BaCaTe₂ (P4/mmm), at the lattice parameters of BaSrTe₂; GGA-PBEsol; bulk modulus K: 28 GPa
AuPd₅ (P4/mmm); PET-OMat-S (machine-learned potential); bulk modulus K: 157 GPa
Ca₂Nb₂Ni₁₁Pd (I4/mmm); SevenNet-0 (machine-learned potential); bulk modulus K: 121 GPa
Bi₂CdS₄ (R-3m); r2SCAN+D3(BJ); bulk modulus K: 42 GPa
InNiF3 (Pm-3m); PET-OMat-S (machine-learned potential); bulk modulus K: 79 GPa
AgAuCu₂ (I-4m2); PET-MAD-S 1.6 (machine-learned potential); bulk modulus K: 122 GPa
Co₆Ge₂NiSi₂ (P3m1); SevenNet-l3i5 (machine-learned potential); bulk modulus K: 171 GPa
NbNi₂Si₁₀TaTi₂ (I4/mmm); GGA-PBEsol; bulk modulus K: 144 GPa
Cr₃Ru₄Zn (R-3m); PET-OMat-S (machine-learned potential); bulk modulus K: 221 GPa
ZrScFe7 (Cm); MACE-MPA-0 (machine-learned potential); bulk modulus K: 141 GPa
LaO₄Rb₂Y (P2/m); GGA-PBEsol; bulk modulus K: 79 GPa
γ-CuI (F-43m); r²SCAN; bulk modulus K: 44 GPa [observed: bulk modulus 35.5 GPa]
Li8ZrSnO8 (Amm2); MACE-MPA-0 (machine-learned potential); bulk modulus K: 77 GPa
Lu2Ni4InSi3 (P-4m2); SevenNet-l3i5 (machine-learned potential); bulk modulus K: 135 GPa
Rh2Co8Ni (C2/m); PET-OMat-S (machine-learned potential); bulk modulus K: 156 GPa
Pd₃Pt₃V₂ (Fmmm); HSE06; bulk modulus K: 205 GPa